cubic Al (Fm-3m), cleavage through a sheet of Ag on Al sites in the (111) plane, Ag coverage 3.63 atoms nm⁻² or 1 per 4 primitive 1×1 cells, no net cell charge, cleavage through a 2.30 Å interlayer gap by r²SCAN+rVV10 on r²SCAN geometries (remark: the same calculation in r2SCAN missed its lab check) => change in relaxed work of separation per Ag atom (bulk-to-surface segregation energy, negative if embrittling) -0.27 eV, change in relaxed work of separation ΔW_sep/W_sep,0 relative to the pure crystal -7.2 %